Computed values

β-Si3N4 (space group P63/m), Mg on Si's site, charge -1, spin 1/2, about Cs symmetry, nucleus: N with 3 Si at 1.72 to 1.74 Å, 2.76 Å from the atom with the most spin, mean of 2 alike; PBEsol on HSE06 geometries; isotropic hyperfine parameter A_iso of ¹⁴N 0.23 MHz; ¹⁴N anisotropic hyperfine constant b (A∥ = a + 2b) 1.39 MHz; ¹⁴N NQCC -2.13 MHz; integrated spin magnetization in the atom's Voronoi volume 0.023 electrons
wurtzite GaN (space group P63mc), vacancy of Ga, charge 0, spin 3/2, about C3v symmetry, nucleus: N with 4 Ga at 1.94 to 1.96 Å, 3.03 Å from the atom with the most spin, mean of 9 alike; HSE06; isotropic hyperfine parameter A_iso of ¹⁴N 0.84 MHz; ¹⁴N anisotropic hyperfine constant b (A∥ = a + 2b) 0.61 MHz; ¹⁴N NQCC 0.07 MHz; integrated spin magnetization in the atom's Voronoi volume 0.031 electrons; s-orbital spin population in the atom's PAW sphere 0.001 electrons; p contribution to the site's PAW-sphere spin magnetisation 0.023 electrons